Calculated properties

* the reaction HCOOH* → HCO* + OH* on Ir(111) precovered with 1.9 hfac per nm², 1.61 nm² cell, hfac: hexafluoroacetylacetonate: optB88-vdW//rev-vdW-DF2 (remark: the same calculation in rev-vdW-DF2 missed its lab check on clean surfaces' barriers) activation energy (E_a) relative to the adsorbed reactant state 0.54 eV
* reaction MoCp(CO)2(NO)* → Mo(CO)2(NO)* + (Cp)* on Mo(321) precovered with 10.8 NH per nm², 1.67 nm² cell: optB88-vdW//rev-vdW-DF2 (remark: the same calculation in rev-vdW-DF2 missed its lab check on clean surfaces' barriers; the surface itself rearranges; an adsorbed state may be short-lived; it may split as it lands; the barrier may be far too high, as the path may not begin at the reactant's lowest pose; only an estimate, as no saddle converged) activation energy (E_a) relative to the adsorbed reactant state 2.33 eV
* RhCl(CO)2(a) → Rh(CO)2(a) + Cl(a) on the Rh(211) surface with a preadsorbed oxygen density of 7.5 atoms/nm², 1.07 nm² cell: rev-vdW-DF2 (remark: this method missed its lab check on clean surfaces' barriers; the layer rearranges into a higher form than its reference, and a lower one may exist; the barrier may be too high, as the path starts above the reactants' lowest state) activation energy (E_a) relative to the adsorbed reactant state 0.32 eV